Computed values

Task: estimate the DD-RSH-CAM result for Mo<sub>i</sub> in zinc-blende BN.
Answer: nearest-neighbour Mo–N distance, charge state +4 1.77 Å, nearest-neighbour Mo–N distance, charge state +3 1.82 Å, nearest-neighbour Mo–N distance, charge state +2 1.85 Å, nearest-neighbour Mo–B distance, charge state +1 1.87 Å, nearest-neighbour Mo–B distance, charge state 0 1.87 Å and nearest-neighbour Mo–B distance, charge state -2 1.86 Å

Q: What does DD-RSH-CAM give for Mo<sub>i</sub> in GaAl<sub>7</sub>N<sub>8</sub> in Cm (chemically ordered alloy) (remark: the guest may have taken a host atom's site)?
A: The nearest-neighbour Mo–N distance, charge state +5 is 1.88 Å.

Task: estimate the DD-RSH-CAM result for Mo on Al's site in YAl3N4 in Cm (an ordered alloy, on the 2a site with 4 N neighbours at a mean 1.95 Å) (remark: this charge state isn't settled).
Answer: nearest-neighbour Mo–N distance, charge state +3 1.84 Å, Mo off-site displacement, q = +3 0.14 Å, nearest-neighbour Mo–N distance, charge state +2 1.84 Å, Mo off-site displacement, q = +2 0.10 Å, nearest-neighbour Mo–N distance, charge state +1 1.96 Å and Mo off-site displacement, q = +1 0.19 Å

Task: estimate the r²SCAN result for Mo<sub>Al</sub> in Al<sub>7</sub>BN<sub>8</sub> in Cm (alloy with ordered site occupancy, 4b crystallographic site with 4 adjacent nitrogen atoms, 1.90 Å away on average).
Answer: nearest-neighbour Mo–N distance, charge state -2 2.11 Å and Mo off-site displacement, q = -2 0.31 Å